Simulation summary

(101) Ba$_2$Mg surface (space group I4/mcm, No. 140), film 8.4 angstroms in thickness; GGA-PBEsol; work function 2.47 eV
(110) Ti$_2$GaAl surface (space group Pmmm, No. 47), film 9.2 angstroms in thickness; PBEsol+SOC; work function 4.38 eV
YNi2P2 (space group I4/mmm), (100) surface, 7.7 Å film; GGA-PBEsol; work function 4.04 eV
(100) ε-Au$_3$In surface, film 7.0 angstroms in thickness; LDA; work function 5.14 eV
ScHf3, (0001) film, about 10 Å thick; GGA-PBE; work function 4.19 eV
(001) α-MoSi$_2$ surface, film 15.6 angstroms in thickness; r²SCAN; work function 4.58 eV [experiment: MoSi2 (I4/mmm): work function 4.73 eV]
BaMg2N2 (space group P2/m), (110) surface, 8.0 Å film; GGA-PBE (remark: doubtful: the cells may differ in a second way, such as a distortion that only some of them made, so their differences needn't come from the stated change); work function 2.69 eV
(010) CoNiSi$_2$ surface (space group Pmn2$_1$, No. 31), film 5.1 angstroms in thickness; LDA; work function 5.13 eV
(11$\bar{2}$0) V$_2$CSi surface (space group R$\bar{3}$m, No. 166), film 4.3 angstroms in thickness; r²SCAN; work function 3.93 eV
(100) BaNi$_2$P$_2$ surface (space group I4/mmm, No. 139), film 7.9 angstroms in thickness; vdW-DF-C09; work function 3.49 eV
Ti$_2$WSi$_6$, (100) surface slab, film thickness ca. 8 Å, Miller indices {001} referred to the underlying tetragonal lattice; r²SCAN; work function 4.23 eV
WP2 (space group Cmc21), (010) surface, 5.6 Å film; LDA; work function 5.23 eV